{"formula": "CsK₂OI", "sg": "No. 123", "xc": "MACE-MPA-0 (machine-learned potential)", "enthalpy of formation [eV atom⁻¹]": -1.3}
{"formula": "TaHfWMo", "sg": "F-43m", "xc": "PET-OMat-S (machine-learned potential)", "longitudinal sound speed in the polycrystalline material [km/s]": 4.061, "transverse acoustic velocity v_T in polycrystalline form [km/s]": 1.678, "Debye temperature from elastic wave velocities [K]": 217.2}
{"formula": "TiF", "sg": "No. 166", "case": "pressure: 1.5 GPa", "xc": "rVV10", "density of electronic states g(E) within roughly 0.2 eV on either side of the Fermi level [states/eV per atom]": 0.358, "average v_F [10⁵ m/s]": 1.520}
{"formula": "Hf₃Te₂", "sg": "No. 139", "case": "biaxial ε_∥ = +1.5%, (001) plane", "xc": "HSE06+D3(BJ)", "density of electronic states g(E) within roughly 0.2 eV on either side of the Fermi level [states/eV per atom]": 0.351, "E(ε) − E(0) [meV atom⁻¹]": 8.376, "average in-plane stress (tensile positive) [GPa]": 3.792}
{"formula": "LaFeSb₂", "sg": "No. 129", "xc": "r2SCAN+rVV10", "remark": "not the ground state; doubtful", "cell volume per atom [Å3/atom]": 24}
{"formula": "K3AuO2", "sg": "Ibam", "xc": "r2SCAN+D3(BJ)", "static k value": 8}
{"formula": "LiHg₂BSe₄", "sg": "No. 82", "xc": "r2SCAN+D3(BJ)-ATM", "remark": "doubtful", "mean high-frequency relative permittivity": 8.422, "long-wavelength refractive index n_∞ averaged over polarisation directions": 2.902}
{"formula": "In₄SeS₃", "sg": "No. 8", "case": "biaxial ε_∥ = +0.5%, (100) plane", "xc": "HSE06+D3(BJ)", "lowest zone-center optical phonon frequency (negative if imaginary) [cm⁻¹]": 46.93}
{"formula": "HfZrGa", "sg": "No. 129", "xc": "GGA-PBEsol", "elastic modulus C33 [GPa]": 238.5, "elastic modulus C44 [GPa]": 45.57, "Poisson's ratio ν_H in the Hill approximation": 0.319, "longitudinal sound speed in the polycrystalline material [km/s]": 4.310, "transverse acoustic velocity v_T in polycrystalline form [km/s]": 2.220, "Debye temperature from elastic wave velocities [K]": 273.6}
{"formula": "SrCaMgTeO6", "sg": "Cm", "xc": "GGA-PBEsol", "remark": "doubtful", "direction-averaged hole mass m_h (harmonic mean) [m0]": 1.818}
{"formula": "MnPd3O6", "sg": "Cmmm", "xc": "HISS", "cell volume per atom [Å3/atom]": 11}
{"formula": "Zr₄O₂SbS", "sg": "No. 187", "xc": "GGA-PBEsol", "intrinsic resistivity at 300 K [μΩ cm]": 97}